Within PBEsol ΔSCF on r²SCAN+rVV10 geometries, a surface Mg atom (bonded to 5 O, and to S of the adsorbate; 0.1 Å above the adsorbate-free surface's top heavy atom) beside reacted H2S (split into SH (on Mg) and H (on O)) on clean (100)-oriented MgO surface (θ = 0.71 nm⁻²) (remark: its lab check passed, but had no case like this; other products may be lower) is found to have a Mg 2p3/2 binding energy shift relative to the substrate peak of 0.54 eV.